Computed values

MACE-MPA-0 (machine-learned potential) gives the neutral point defect Te_S (site 3 of 3) in a sheet of ordered HfTe1.5S1.5 (32-atom simulation cell, biaxially strained in-plane by +1%, relative to the pure elements) an energy of formation of 1.0 eV. PBEsol predicts that HfTa2ZrNbC5 (Imm2, no. 44) has a density of states within about 0.2 eV of the Fermi energy of 0.317 states/eV per atom. PBE+D3(BJ) gives Ga2Al3P2As3 (Cm) an electron effective mass of 0.26 mₑ. PET-OMAD-S (machine-learned potential) gives NbW6 intermetallic (Fmmm, no. 69) a volume per atom of 16 A^3/atom. PBE+D3(BJ) gives a freestanding sheet of α-gallium telluride (layer count 1) a cleaving energy of 0.3 J/m². MACE-MPA-0 (machine-learned potential) gives the indium aluminum sulfide InAlS3 (R32, no. 155) a bulk modulus of 83 GPa. LDA predicts that a freestanding sheet of ordered BiSbSe0.5S0.5Te2 (Cm, no. 8) (N = 2 layers) (remark: doubtful) has an ionization energy of 5.9 eV. PBEsol gives the vanadium tantalum oxide VTaO4 (F222, no. 22) a volume per atom of 12 A^3/atom.